Computed values

formula & symmetry & case & method & remark & result \\
\hline
Zr5ZnSn3 & P6_3/mcm, hexagonal & Ga-for-Sn substitution, 1-in-12 replacement & DFT-PBEsol & - & density of states N(E) averaged over approximately E_F ± 0.4 eV 0.737 states/eV per atom \\
Sr2PtCd3Al4 & P-4m2, tetragonal & - & hybrid DFT (HSE06) & doubtful & density of states N(E) averaged over approximately E_F ± 0.4 eV 0.355 states/eV per atom \\
Cu2Ti3CrS8 & R-3m, rhombohedral & Sb-for-S substitution (next to 1 Cu and 3 Ti), 1-in-16 replacement & DFT-PBEsol & not the ground state & density of states N(E) averaged over approximately E_F ± 0.4 eV 0.413 states/eV per atom; maximum local spin moment 2.635 μ_B \\
IrCo9 & P-6m2, hexagonal & - & optB88-vdW & - & density of states N(E) averaged over approximately E_F ± 0.4 eV 1.119 states/eV per atom; spin polarization around the Fermi energy -27.38 %; maximum local spin moment 1.563 μ_B \\
WSi & P4/nmm, tetragonal & As-for-Si substitution, 1-in-16 replacement & r2SCAN+SOC & - & density of states N(E) averaged over approximately E_F ± 0.4 eV 0.273 states/eV per atom \\
TaNb3W3Mo & R3m, rhombohedral & neutral Nb antisite on the W site (next to 1 Mo, 4 Nb, 3 Ta and 6 W), supercell size: 32 atoms & r2SCAN+SOC & - & density of states N(E) averaged over approximately E_F ± 0.4 eV 0.767 states/eV per atom \\
CaMgSn6 & P4/mmm & neutral Ca-on-Mg antisite, 32-atom cell & r2SCAN+SOC & - & density of states N(E) averaged over approximately E_F ± 0.4 eV 0.415 states/eV per atom \\
RhPt3Al4 & R3 & neutral Al vacancy (next to 6 Al, 6 Pt and 1 Rh), 32-atom cell & DFT-PBEsol & - & density of states N(E) averaged over approximately E_F ± 0.4 eV 0.425 states/eV per atom \\
ZrCo4Cu & F-43m, cubic & Cd-for-Cu substitution, 1-in-4 replacement & DFT (r2SCAN) & - & density of states N(E) averaged over approximately E_F ± 0.4 eV 0.873 states/eV per atom; spin polarization around the Fermi energy -52.46 %; total magnetic moment per cell 22.41 μ_B; maximum local spin moment 1.712 μ_B \\
Au2SnBi & P-6m2, hexagonal & Si-for-Bi substitution, 1-in-8 replacement & DFT (r2SCAN) & - & density of states N(E) averaged over approximately E_F ± 0.4 eV 0.403 states/eV per atom \\
ZrIrFe & Imma, orthorhombic & - & DFT (r2SCAN) & - & density of states N(E) averaged over approximately E_F ± 0.4 eV 0.747 states/eV per atom; spin polarization around the Fermi energy -20.56 %; maximum local spin moment 2.770 μ_B \\
ZrMo2ReS8 & Pmm2 & Bi substituting for Mo (site 2 of 2), 1 in 4 & vdW-DF-cx & - & density of states N(E) averaged over approximately E_F ± 0.4 eV 0.399 states/eV per atom \\
La2Ir4CuAs3 & P-4m2, tetragonal & - & SOGGA & - & density of states N(E) averaged over approximately E_F ± 0.4 eV 0.471 states/eV per atom \\
Sr2CaZn9 & C2/m, monoclinic & neutral Sr monovacancy, supercell size: 36 atoms & DFT-PBEsol & - & density of states N(E) averaged over approximately E_F ± 0.4 eV 0.474 states/eV per atom \\
ScTi7Ni4 & Cm & far pair & DFT (LDA) & - & density of states N(E) averaged over approximately E_F ± 0.4 eV 1.427 states/eV per atom \\
Ba3ZrRu2O9 & P63/mmc & Mn substituting for Ru, 1 in 4 & DFT (r2SCAN) & doubtful: the cells may be in different spin or electronic states, so their differences needn't come from the stated change & density of states N(E) averaged over approximately E_F ± 0.4 eV 0.252 states/eV per atom \\